Compound  Symmetry  Method  Optical permittivity ε_opt
KI2Cl  #10  r2SCAN meta-GGA  4.27